Computed values

Task: estimate the r²SCAN result for Pt on Dy's site in Dy2O3 (Ia-3) (on the 24d site with 6 O neighbours at a mean 2.28 Å) (remark: the spin is unsure).
Answer: number of unpaired electrons outside 4f shells in charge state +3 2, number of unpaired electrons outside 4f shells in charge state +2 1, number of unpaired electrons outside 4f shells in charge state +1 0.0, number of unpaired electrons outside 4f shells in charge state 0 1, number of unpaired electrons outside 4f shells in charge state -1 0.0 and number of unpaired electrons outside 4f shells in charge state -3 0.0